DFT results

PoO2 in Pbcn (no spin) was studied in r²SCANh, where its calculated band gap equals 3.5 eV.

Within r²SCAN+rVV10, Ta4NiSe3 in Pmc21 is found to have a calculated band gap of 0.0 eV.

Zn3Fe4VC in P4/mmm was studied in PBE, where its calculated band gap equals 0.0 eV.

scandium oxyiodide (ScOI) in C2/m was studied in HSE06, where its calculated band gap equals 3.1 eV.